DFT results

Q: What does HSE06 ΔSCF on r2SCAN geometries give for the metal atom (of those within 4 Å) whose 1s level changes most at an O vacancy (charge +2) in amorphous In-Zn mixed oxide with a molar In-to-Zn ratio of 1:2 (remark: not checked against measurements; a learned potential made the glass; without the cell's charged background, about 0.2 eV higher per unit of positive charge; some sites include a lasting rearrangement of the glass)?
A: The mean Zn 2p core-level binding-energy shift over 22 Zn sites (relative to the Zn mean in the defect-free film) is 0.72 eV, the Zn 2p binding energy minus its mean value in the defect-free film (minimum over 22 Zn sites) is -0.20 eV, the Zn 2p binding energy minus its mean over Zn atoms in the defect-free film, highest of 22 sites where the atom in question is Zn is 1.41 eV, the mean Zn 2p binding energy of the 15 sites bound to 3 O minus that of all Zn atoms in the defect-free film is 0.91 eV and the mean Zn 2p binding energy of the 7 sites bound to 4 O minus that of all Zn atoms in the defect-free film is 0.31 eV.